Calculated properties

[TASK] TlCl(001) slab in No. 225, film thickness 15.8 Å: ionisation energy = 5.8 eV
[SevenNet-l3i5 (machine-learned potential)] Ga₃Al₃N₄P₂ in No. 156, neutral V_N center (site 3 of 4), 36-atom supercell, referenced to the pure elements: formation enthalpy = 3.7 eV
[GGA-PBEsol] Y₂Pd₂In in No. 127: volume = 21 Å³ per atom
[r2SCAN meta-GGA] PtNiZn₃(001) slab in No. 15, film thickness 8.6 Å: N(E) within ~0.2 eV of EF = 0.379 states/eV per atom